Calculations on orthorhombic Sr2Pd4Sn3 (Cmce) with r²SCAN yield a small-sphere absorption in water over the 400–700 nm range of 29 μm²/μm³ and a small-sphere absorption in water over the 700–1350 nm range of 5.3 μm²/μm³.

Calculations on orthorhombic Ca2Cu3Si5 (Ibam) with r²SCAN yield a small-sphere absorption in water over the 400–700 nm range of 12 μm²/μm³ and a small-sphere absorption in water over the 700–1350 nm range of 6.0 μm²/μm³.

Calculations on orthorhombic Y4MgAg3 (Pmmm) with r²SCAN yield a small-sphere absorption in water over the 400–700 nm range of 28 μm²/μm³ and a small-sphere absorption in water over the 700–1350 nm range of 8.2 μm²/μm³.

With r²SCAN, we obtain for monoclinic Ca3Ga4Si2 (C2/m) a small-sphere absorption in water over the 400–700 nm range of 12 μm²/μm³ and a small-sphere absorption in water over the 700–1350 nm range of 6.6 μm²/μm³.

Calculations on La2Ag2Sn3 (Cmcm) with r²SCAN yield a small-sphere absorption in water over the 400–700 nm range of 13 μm²/μm³ and a small-sphere absorption in water over the 700–1350 nm range of 4.9 μm²/μm³.

With r²SCAN, we obtain for tetragonal Ti2Rh2Sn (P4/mbm) a small-sphere absorption in water over the 400–700 nm range of 10 μm²/μm³ and a small-sphere absorption in water over the 700–1350 nm range of 3.7 μm²/μm³.

With r²SCAN, we obtain for rhombohedral La4MgZn2 (R-3m) a small-sphere absorption in water over the 400–700 nm range of 19 μm²/μm³ and a small-sphere absorption in water over the 700–1350 nm range of 5.8 μm²/μm³.

With r²SCAN, we obtain for ZnInP (R-3m) a small-sphere absorption in water over the 400–700 nm range of 11 μm²/μm³ and a small-sphere absorption in water over the 700–1350 nm range of 2.6 μm²/μm³.

Calculations on La3Ir3O11 (Pn-3) with r²SCAN yield a small-sphere absorption in water over the 400–700 nm range of 4.4 μm²/μm³ and a small-sphere absorption in water over the 700–1350 nm range of 11 μm²/μm³.

Calculations on trigonal Y2MgPd3 (P-3m1) with r²SCAN yield a small-sphere absorption in water over the 400–700 nm range of 37 μm²/μm³ and a small-sphere absorption in water over the 700–1350 nm range of 3.5 μm²/μm³.

Calculations on cubic Pd3In7 (Im-3m) with r²SCAN yield a small-sphere absorption in water over the 400–700 nm range of 11 μm²/μm³ and a small-sphere absorption in water over the 700–1350 nm range of 3.3 μm²/μm³.

Calculations on SrPd2In (R-3m) with r²SCAN yield a small-sphere absorption in water over the 400–700 nm range of 32 μm²/μm³ and a small-sphere absorption in water over the 700–1350 nm range of 8.4 μm²/μm³.

Calculations on orthorhombic BaCu5P3 (Cmcm) with r²SCAN yield a small-sphere absorption in water over the 400–700 nm range of 12 μm²/μm³ and a small-sphere absorption in water over the 700–1350 nm range of 10 μm²/μm³.

Calculations on tetragonal SrTiTaIr2 (I-4m2) with r²SCAN yield a small-sphere absorption in water over the 400–700 nm range of 14 μm²/μm³ and a small-sphere absorption in water over the 700–1350 nm range of 7.6 μm²/μm³.

With r²SCAN, we obtain for orthorhombic BaIr2In3 (Cmcm) a small-sphere absorption in water over the 400–700 nm range of 23 μm²/μm³ and a small-sphere absorption in water over the 700–1350 nm range of 7.9 μm²/μm³.

Calculations on trigonal Y3Ag2Ga (P-3m1) with r²SCAN yield a small-sphere absorption in water over the 400–700 nm range of 20 μm²/μm³ and a small-sphere absorption in water over the 700–1350 nm range of 8.3 μm²/μm³.